{"compound": "Al3Cu4", "space_group": "I4/mmm, #139", "system": "uniaxial strain ε = +1% along [001]", "method": "rVV10", "calculated VBM–CBM gap [eV]": 0.0, "experiment": "unstrained Al3Cu4 (monoclinic): band gap 0 eV (metallic, no gap)"}
{"compound": "MgTiF6", "space_group": "P-31c, #163", "system": "uniaxial strain ε = +3% along [0001]", "method": "B3PW91", "calculated VBM–CBM gap [eV]": 7.1}